With DFT-r2SCAN, we obtain for the (100) facet of monoclinic Ta₆S (top layer Ta, then Ta and TaS) a work function of 3.82 eV.
With DFT-r2SCAN, we obtain for the (001) surface of Ca2FeNi3Ge4 [P-4m2] (ending in half a plane of Ca over Ge) a work function of 2.16 eV.